Simulation summary

| crystal | space group | system | functional | remark | result |
|---|---|---|---|---|---|
| BiO2 (bismuth oxide) | #141 | - | WC | doubtful: it includes the strain energy of another functional's geometry | heat of formation -0.98 eV atom⁻¹ |
| ordered Ga0.5Al1.5BN3 | #156 | pressurized to 4 GPa | LDA | - | average volume per atom 8.8 A^3/atom |
| Al2In4P5Sb | #6 | -4.5% [001] uniaxial strain | SCAN | - | conduction-band effective mass 0.16 m0 |
| NaNbS2 (sodium niobium sulfide) | #194 | biaxially strained by +3% in the (10-10) plane, cell otherwise fixed | PBE | - | mh* (harmonic average over directions) 0.661 m0; E_strain 16.15 meV/atom; average in-plane stress (tensile positive) 4.738 GPa |
| V-Pt-Ni compound VPt2Ni | #11 | - | PBE | - | a-axis length 4.698 Å; cell parameter along the b axis 5.395 Å; lattice parameter c 8.878 Å; angle β between the conventional lattice vectors a and c 100.7 ° |
| Ta4WTi2C7 | Cm | - | PET-OMAD-S (machine-learned potential) | - | average volume per atom 10.6 A^3/atom |
| B2 RuAl | Pm-3m | +0.8% uniaxial strain along [001] | PET-MAD-S 1.6 (machine-learned potential) | without LO-TO splitting | top zone-centre optical mode 320 cm^-1 |
| CoPt2Al2 | Imm2 | on the lattice of CoNi2Al2 | PBE | - | average nearest-neighbor distance ⟨dNN⟩ 2.362 Å; Pt-site bond length averaged over the 12 nearest neighbours 2.630 Å |